First-principles data

Crystal, Symmetry, Case, Theory, Remark, Result
L12 Rh3Sc, -, "(110) top surface, current along [001], single crystal with fully diffuse surfaces", r2SCAN + a Boltzmann size-effect model, not checked against measurements; its bulk resistivity comes from a calculation that missed its lab check, "ρ(295 K) of a square wire, w = h = 5 nm 31.2 μΩ·cm; ρ(295 K) of a square wire, w = h = 10 nm 22.5 μΩ·cm; ρ(295 K) of a square wire, w = h = 20 nm 18.2 μΩ·cm"
Heusler AlTaNi2, -, "(001) top surface, current in that plane and perpendicular to [110], single crystal with fully diffuse surfaces", RPBE + a Boltzmann size-effect model, not checked against measurements; its bulk resistivity comes from a calculation that missed its lab check; the lattice has imaginary phonons at 295 K in one or more functionals, "ρ(295 K) of a square wire, w = h = 5 nm 87.7 μΩ·cm; ρ(295 K) of a square wire, w = h = 10 nm 74.0 μΩ·cm; ρ(295 K) of a square wire, w = h = 20 nm 67.7 μΩ·cm"
β-tungsten monoboride, Cmcm, "(011) top surface, current in that plane and perpendicular to [100], single crystal with fully diffuse surfaces", r2SCAN + a Boltzmann size-effect model, not checked against measurements; its bulk resistivity comes from a calculation that missed its lab check, "ρ(295 K) of a square wire, w = h = 5 nm 24.8 μΩ·cm; ρ(295 K) of a square wire, w = h = 10 nm 18.4 μΩ·cm; ρ(295 K) of a square wire, w = h = 20 nm 15.2 μΩ·cm"
AlTa3C2 MAX phase, -, "(0001) top surface, current along [11-20], single crystal with fully diffuse surfaces", r2SCAN + a Boltzmann size-effect model, not checked against measurements; its bulk resistivity comes from a calculation that missed its lab check, "ρ(295 K) of a square wire, w = h = 5 nm 142 μΩ·cm; ρ(295 K) of a square wire, w = h = 10 nm 84.7 μΩ·cm; ρ(295 K) of a square wire, w = h = 20 nm 54.7 μΩ·cm"
cubic intermetallic ScPd, Pm-3m, "(001) top surface, current in that plane and perpendicular to [100], single crystal with fully diffuse surfaces", r2SCAN + a Boltzmann size-effect model, not checked against measurements; its bulk resistivity comes from a calculation that missed its lab check, "ρ(295 K) of a square wire, w = h = 5 nm 19.3 μΩ·cm; ρ(295 K) of a square wire, w = h = 10 nm 14.9 μΩ·cm; ρ(295 K) of a square wire, w = h = 20 nm 12.6 μΩ·cm"
orthorhombic intermetallic Al3Ni, Pnma, "(111) top surface, current along [10-1], single crystal with fully diffuse surfaces", r2SCAN + a Boltzmann size-effect model, not checked against measurements; its bulk resistivity comes from a calculation that missed its lab check, "ρ(295 K) of a square wire, w = h = 5 nm 51.7 μΩ·cm; ρ(295 K) of a square wire, w = h = 10 nm 33.1 μΩ·cm; ρ(295 K) of a square wire, w = h = 20 nm 23.6 μΩ·cm"
InTi2C MAX phase, -, "(11-20) top surface, current along [1-100], single crystal with fully diffuse surfaces", r2SCAN + a Boltzmann size-effect model, not checked against measurements; its bulk resistivity comes from a calculation that missed its lab check, "ρ(295 K) of a square wire, w = h = 5 nm 22.9 μΩ·cm; ρ(295 K) of a square wire, w = h = 10 nm 16.2 μΩ·cm; ρ(295 K) of a square wire, w = h = 20 nm 12.6 μΩ·cm"
RhSi, Pnma, "(110) top surface, current along [1-10], single crystal with fully diffuse surfaces", r2SCAN + a Boltzmann size-effect model, not checked against measurements; its bulk resistivity comes from a calculation that missed its lab check, "ρ(295 K) of a square wire, w = h = 5 nm 447 μΩ·cm; ρ(295 K) of a square wire, w = h = 10 nm 314 μΩ·cm; ρ(295 K) of a square wire, w = h = 20 nm 250 μΩ·cm"
fluorite-type Ga2Au, -, "(111) top surface, current in that plane and perpendicular to [10-1], single crystal with fully diffuse surfaces", r2SCAN + a Boltzmann size-effect model, not checked against measurements; its bulk resistivity comes from a calculation that missed its lab check, "ρ(295 K) of a square wire, w = h = 5 nm 31.2 μΩ·cm; ρ(295 K) of a square wire, w = h = 10 nm 20.6 μΩ·cm; ρ(295 K) of a square wire, w = h = 20 nm 15.2 μΩ·cm"
C49 titanium disilicide, Cmcm, "(001) top surface, current along [100], single crystal with fully diffuse surfaces", r2SCAN + a Boltzmann size-effect model, not checked against measurements; its bulk resistivity comes from a calculation that missed its lab check, "ρ(295 K) of a square wire, w = h = 5 nm 41.7 μΩ·cm; ρ(295 K) of a square wire, w = h = 10 nm 27.9 μΩ·cm; ρ(295 K) of a square wire, w = h = 20 nm 20.7 μΩ·cm"
tetragonal pentamolybdenum trisilicide, -, "(100) top surface, current along [001], single crystal with fully diffuse surfaces", r2SCAN + a Boltzmann size-effect model, not checked against measurements; its bulk resistivity comes from a calculation that missed its lab check, "ρ(295 K) of a square wire, w = h = 5 nm 81.6 μΩ·cm; ρ(295 K) of a square wire, w = h = 10 nm 64.2 μΩ·cm; ρ(295 K) of a square wire, w = h = 20 nm 55.8 μΩ·cm"
tetragonal magnesium palladium phosphide (MgPd5P), P4/mmm, "(101) top surface, current along [010], single crystal with fully diffuse surfaces", r2SCAN + a Boltzmann size-effect model, not checked against measurements; its bulk resistivity comes from a calculation that missed its lab check, "ρ(295 K) of a square wire, w = h = 5 nm 44.8 μΩ·cm; ρ(295 K) of a square wire, w = h = 10 nm 29.0 μΩ·cm; ρ(295 K) of a square wire, w = h = 20 nm 20.7 μΩ·cm"
tetragonal zirconium cobalt silicide (ZrCo2Si2), I4/mmm, "averaged over orientations, single crystal with fully diffuse surfaces", PBEsol + a Boltzmann size-effect model, not checked against measurements; its bulk resistivity comes from a calculation that missed its lab check, "ρ(295 K) of a square wire, w = h = 5 nm 41.2 μΩ·cm; ρ(295 K) of a square wire, w = h = 10 nm 27.4 μΩ·cm; ρ(295 K) of a square wire, w = h = 20 nm 20.4 μΩ·cm; ρ(295 K) of a square wire, w = h = 50 nm 16.2 μΩ·cm"
CaCu2Ge2, I4/mmm, "averaged over orientations, single crystal with fully diffuse surfaces", r2SCAN + a Boltzmann size-effect model, not checked against measurements; its bulk resistivity comes from a calculation that missed its lab check, "ρ(295 K) of a square wire, w = h = 5 nm 35.6 μΩ·cm; ρ(295 K) of a square wire, w = h = 10 nm 22.8 μΩ·cm; ρ(295 K) of a square wire, w = h = 20 nm 16.3 μΩ·cm; ρ(295 K) of a square wire, w = h = 50 nm 12.5 μΩ·cm"
hexagonal ruthenium boride (Ru2B3), P6_3/mmc, "(10-10) top surface, current in that plane and perpendicular to [-12-10], single crystal with fully diffuse surfaces", r2SCAN + a Boltzmann size-effect model, not checked against measurements; its bulk resistivity comes from a calculation that missed its lab check, "ρ(295 K) of a square wire, w = h = 5 nm 21.1 μΩ·cm; ρ(295 K) of a square wire, w = h = 10 nm 15.2 μΩ·cm; ρ(295 K) of a square wire, w = h = 20 nm 11.9 μΩ·cm"
tetragonal tantalum boride (Ta3B2), P4/mbm, "averaged over orientations, single crystal with fully diffuse surfaces", r2SCAN+SOC + a Boltzmann size-effect model, not checked against measurements; its bulk resistivity comes from a calculation that missed its lab check, "ρ(295 K) of a square wire, w = h = 5 nm 43.0 μΩ·cm; ρ(295 K) of a square wire, w = h = 10 nm 26.6 μΩ·cm; ρ(295 K) of a square wire, w = h = 20 nm 18.2 μΩ·cm; ρ(295 K) of a square wire, w = h = 50 nm 13.2 μΩ·cm"
L12 Ag3Mg, -, "(111) top surface, current along [10-1], single crystal with fully diffuse surfaces", r2SCAN + a Boltzmann size-effect model, not checked against measurements; its bulk resistivity comes from a calculation that missed its lab check, "ρ(295 K) of a square wire, w = h = 5 nm 17.2 μΩ·cm; ρ(295 K) of a square wire, w = h = 10 nm 10.4 μΩ·cm; ρ(295 K) of a square wire, w = h = 20 nm 6.79 μΩ·cm"
Li2MgIn, Fm-3m, "(110) top surface, current in that plane and perpendicular to [1-10], single crystal with fully diffuse surfaces", r2SCAN + a Boltzmann size-effect model, not checked against measurements; its bulk resistivity comes from a calculation that missed its lab check, "ρ(295 K) of a square wire, w = h = 5 nm 26.6 μΩ·cm; ρ(295 K) of a square wire, w = h = 10 nm 17.9 μΩ·cm; ρ(295 K) of a square wire, w = h = 20 nm 13.3 μΩ·cm"
AlB2-type scandium diboride, -, "(0001) top surface, current along [11-20], single crystal with fully diffuse surfaces", r2SCAN + a Boltzmann size-effect model, not checked against measurements; its bulk resistivity comes from a calculation that missed its lab check, "ρ(295 K) of a square wire, w = h = 5 nm 27.0 μΩ·cm; ρ(295 K) of a square wire, w = h = 10 nm 17.5 μΩ·cm; ρ(295 K) of a square wire, w = h = 20 nm 12.7 μΩ·cm"
D022 Al3Ti, I4/mmm, "(001) top surface, current along [100], single crystal with fully diffuse surfaces, D022 structure", r2SCAN + a Boltzmann size-effect model, not checked against measurements; its bulk resistivity comes from a calculation that missed its lab check, "ρ(295 K) of a square wire, w = h = 5 nm 41.0 μΩ·cm; ρ(295 K) of a square wire, w = h = 10 nm 25.3 μΩ·cm; ρ(295 K) of a square wire, w = h = 20 nm 17.0 μΩ·cm"
Hf2PbC, P63/mmc, "(10-11) top surface, current along [-12-10], single crystal with fully diffuse surfaces", r2SCAN + a Boltzmann size-effect model, not checked against measurements; its bulk resistivity comes from a calculation that missed its lab check, "ρ(295 K) of a square wire, w = h = 5 nm 27.1 μΩ·cm; ρ(295 K) of a square wire, w = h = 10 nm 19.7 μΩ·cm; ρ(295 K) of a square wire, w = h = 20 nm 15.9 μΩ·cm"
CrB-type HfAl, Cmcm, "(111) top surface, current in that plane and perpendicular to [10-1], single crystal with fully diffuse surfaces", r2SCAN + a Boltzmann size-effect model, not checked against measurements; its bulk resistivity comes from a calculation that missed its lab check, "ρ(295 K) of a square wire, w = h = 5 nm 88.7 μΩ·cm; ρ(295 K) of a square wire, w = h = 10 nm 64.9 μΩ·cm; ρ(295 K) of a square wire, w = h = 20 nm 53.2 μΩ·cm"
A15 trimolybdenum silicide, -, "(111) top surface, current along [10-1], single crystal with fully diffuse surfaces", r2SCAN + a Boltzmann size-effect model, not checked against measurements; its bulk resistivity comes from a calculation that missed its lab check, "ρ(295 K) of a square wire, w = h = 5 nm 30.8 μΩ·cm; ρ(295 K) of a square wire, w = h = 10 nm 21.7 μΩ·cm; ρ(295 K) of a square wire, w = h = 20 nm 17.2 μΩ·cm"
Nb2B3, Cmcm, "averaged over orientations, single crystal with fully diffuse surfaces", r2SCAN + a Boltzmann size-effect model, not checked against measurements; its bulk resistivity comes from a calculation that missed its lab check, "ρ(295 K) of a square wire, w = h = 5 nm 35.2 μΩ·cm; ρ(295 K) of a square wire, w = h = 10 nm 23.6 μΩ·cm; ρ(295 K) of a square wire, w = h = 20 nm 17.8 μΩ·cm; ρ(295 K) of a square wire, w = h = 50 nm 14.4 μΩ·cm"